First-principles data

Within PBEsol, a (001)-oriented CaBi₂ surface in Cmcm (film 11.3 angstroms in thickness) is found to have a DOS within ~0.2 eV of E_F of 0.620 states/eV per atom.